We ran r2SCAN meta-GGA on a (230)-oriented surface of orthorhombic ordered CdSe0.75S0.25 (Pmn21) and found that its γ_surf is 0.3 J/m2.

We ran HSE06 hybrid DFT on rhombohedral TlAgBi2SnSe5 (R3m) and found that its calculated Eg (direct) is 0.34 eV.

We ran HSE06 hybrid DFT on monoclinic Pb3MoO6 (C2/c) and found that its magnetic moment is 0.0 Bohr magnetons per atom.

We ran r2SCAN meta-GGA on monoclinic HgGe2O5 (C2/c) and found that its theoretical density is 7.54 g/cc, its formation energy with respect to competing phases is 40 meV atom⁻¹ and its E_coh is 4.23 eV/atom.

We ran r2SCAN meta-GGA on orthorhombic RhSn (Pnma) and found that its heat of formation is -0.5 eV/atom.

We ran r2SCAN+rVV10 on monoclinic NaTl2LaS3 (P21/m) and found that its bulk elastic modulus is 25 GPa.

When trigonal NaLiCdTe2 (P3m1) is calculated with r2SCAN+rVV10, the volume per atom is 28 Å^3/atom.

When Ta3MnFe4Sb4 (P-43m) is calculated with r2SCAN meta-GGA, the magnetic moment is 0.0 Bohr magnetons per atom.